[r2SCAN+rVV10] CsSr2PaS5 (Immm): b-axis hole effective mass = 0.55 mₑ, hole effective mass along the c axis = 4.1 mₑ, hole effective mass along the a axis = 14 mₑ